{"formula": "beta-Si3N4", "xc": "r²SCAN", "heat capacity per unit mass at constant volume and 298 K [J/(g K)]": 0.648}